| formula | case | method | H–P bond length to the surface before the recoil [Å] | net Bader charge of the kicked hydrogen atom prior to recoil [e] | average Bader charge on the bonded P neighbours prior to recoil [e] |
|---|---|---|---|---|---|
| InP(100)-(2×2), ending in P dimers with one H each | recoil ejection of H from the surface, H recoil perpendicular to and away from the surface, outermost site, 1 H–P surface bond, cell area 1.39 nm², 0 K | r²SCAN | 1.41 | -0.42 | 0.05 |